Simulation summary

GaN, Mn on the Ga site next to a N interstitial, most stable geometry for each charge state | DFT-HSE06 (remark: not checked against measurements) | relaxation volume in charge state 0: 12.0 Å^3 | rate of change of formation energy with (001) in-plane biaxial tensile strain at charge 0: -275 meV/% | strain derivative of the defect formation energy for uniaxial stress along [100] (tensile strain positive), charge state 0, minimum over defect orientations: -130 meV/% | highest slope of formation energy vs. tensile strain among defect orientations, uniaxial stress along [100], charge 0: -21 meV/%
monoclinic HfO2 in P2_1/c, Zr on the Hf site next to a Cu interstitial, most stable geometry for each charge state | DFT-r2SCAN (remark: not checked against measurements) | relaxation volume (charge state -1, electron reservoir at the VBM): 13.4 Å^3 | relaxation volume (charge state -1, electron reservoir at the CBM): 12.5 Å^3 | formation energy shift per percent of tensile biaxial (001) strain, q = -1, at E_F = E_V: -205 meV/% | formation energy strain slope, uniaxial tension ∥ [100], q = -1, E_F − E_VBM = 0: -149 meV/%
monoclinic Ga2O3, Be on the Ga site next to Mg on the Ga site, most stable geometry for each charge state | DD-r²SCAN (remark: not checked against measurements) | relaxation volume (charge state -1, electron reservoir at the VBM): -2.7 Å^3 | relaxation volume (charge state -1, electron reservoir at the CBM): -9.9 Å^3
alpha-Al2O3, C on the Al site next to Cl on the O site, most stable geometry for each charge state | DFT-HSE06 (remark: not checked against measurements) | relaxation volume (charge state +1, electron reservoir at the VBM): 10.6 Å^3 | relaxation volume (charge state +1, electron reservoir at the CBM): 18.8 Å^3
m-ZrO2, Ta on the Zr site next to a vacant O site, most stable geometry for each charge state | DFT-r2SCAN (remark: not checked against measurements) | relaxation volume (charge state -1, electron reservoir at the VBM): -4.0 Å^3 | relaxation volume (charge state -1, electron reservoir at the CBM): -4.1 Å^3 | formation energy shift per percent of tensile biaxial (001) strain, q = -1, at E_F = E_V: -18 meV/% | formation energy strain slope, uniaxial tension ∥ [100], q = -1, E_F − E_VBM = 0: -17 meV/%
α-quartz SiO2 in P3221, C on Si's site next to interstitial K, in its lowest form at each charge | DFT-r2SCAN (remark: depends on the cell's size; not checked against measurements) | relaxation volume (charge state +1, electron reservoir at the VBM): -0.8 Å^3 | relaxation volume (charge state +1, electron reservoir at the CBM): 14.1 Å^3 | formation energy shift per percent of tensile biaxial (001) strain, q = +1, at E_F = E_V: -37 meV/% | strain derivative of the defect formation energy for uniaxial stress along [100] (tensile strain positive), charge state +1, E_F at the VBM, minimum over defect orientations: -71 meV/% | max. dE_f/dε over orientations (uniaxial stress ∥ [100], tensile ε > 0, q = +1, E_F = E_VBM): 31 meV/%
AlAs, Be on the Al site next to Te on the As site, most stable geometry for each charge state | DFT-r2SCAN (remark: not checked against measurements) | relaxation volume in charge state 0: -0.1 Å^3 | rate of change of formation energy with (001) in-plane biaxial tensile strain at charge 0: 0 meV/% | strain derivative of the defect formation energy for uniaxial stress along [110] (tensile strain positive), charge state 0, minimum over defect orientations: -2 meV/% | highest slope of formation energy vs. tensile strain among defect orientations, uniaxial stress along [110], charge 0: 2 meV/%
rhombohedral LaAlO3, Be interstitial, in the most stable geometry along its diffusion pathway | DFT-r2SCAN (remark: rough, as the host's stress is far from linear; a rival form or path lies close; not checked against measurements) | relaxation volume (charge state +2, electron reservoir at the VBM): 11.5 Å^3 | relaxation volume (charge state +2, electron reservoir at the CBM): 9.6 Å^3
cubic Y2O3, Ga on the Y site next to a vacant Y site, in the most stable geometry along its diffusion pathway | DFT-r2SCAN (remark: a rival form or path lies close; an unsure charge correction; not checked against measurements) | relaxation volume (charge state -3, electron reservoir at the VBM): 6.8 Å^3 | relaxation volume (charge state -3, electron reservoir at the CBM): -6.3 Å^3
4H-SiC, Ga on the Si site next to P on the C site, most stable geometry for each charge state | DFT-r2SCAN (remark: not checked against measurements) | relaxation volume in charge state 0: 15.5 Å^3 | rate of change of formation energy with (001) in-plane biaxial tensile strain at charge 0: -394 meV/% | strain derivative of the defect formation energy for uniaxial stress along [100] (tensile strain positive), charge state 0, minimum over defect orientations: -171 meV/% | highest slope of formation energy vs. tensile strain among defect orientations, uniaxial stress along [100], charge 0: -151 meV/%
beta-Si3N4, Mg on the Si site next to a Si-on-N antisite defect, most stable geometry for each charge state | DFT-HSE06 (remark: not checked against measurements) | relaxation volume in charge state 0: 6.8 Å^3
c-BN, vanadium interstitial, in the most stable geometry along its diffusion pathway | DFT-PBEsol (remark: a rival form or path lies close; not checked against measurements) | relaxation volume (charge state +2, electron reservoir at the VBM): 18.7 Å^3 | relaxation volume (charge state +2, electron reservoir at the CBM): 19.5 Å^3
ordered Hf0.5Zr0.5O2 in Pc, Mg on the Hf site next to Sr on the Hf site, ordered alloy, ground-state structure in each charge state | DFT-HSE06 (remark: not checked against measurements) | relaxation volume in charge state 0: 12.4 Å^3 | rate of change of formation energy with (001) in-plane biaxial tensile strain at charge 0: -76 meV/% | formation energy change per unit tensile strain under [100] uniaxial stress, defect charge 0: -7 meV/%
ZnO, Os on the Zn site, most stable geometry for each charge state | DFT-r2SCAN (remark: not checked against measurements) | relaxation volume (charge state +3, electron reservoir at the VBM): 18.2 Å^3 | relaxation volume (charge state +3, electron reservoir at the CBM): 23.1 Å^3 | formation energy shift per percent of tensile biaxial (001) strain, q = +3, at E_F = E_V: -254 meV/% | strain derivative of the defect formation energy for uniaxial stress along [100] (tensile strain positive), charge state +3, E_F at the VBM, minimum over defect orientations: -68 meV/% | max. dE_f/dε over orientations (uniaxial stress ∥ [100], tensile ε > 0, q = +3, E_F = E_VBM): -64 meV/%
hafnon (HfSiO4), Zn interstitial, in the most stable geometry along its diffusion pathway | DFT-PBEsol (remark: not checked against measurements) | relaxation volume in charge state 0: 12.2 Å^3